yttrium nickel silicide (YNiSi) (Pnma, no. 62) by r2SCAN meta-GGA => bulk modulus 116 GPa
tantalum vanadium oxide (TaV2O6) (Amm2, no. 38) by r²SCAN+U => bulk modulus 215 GPa
Hf4MnIr2 intermetallic (R-3m, no. 166) by r2SCAN meta-GGA => bulk modulus 177 GPa
CaCo(SO4)2 (C2/m, no. 12) by r²SCAN+U => bulk modulus 65 GPa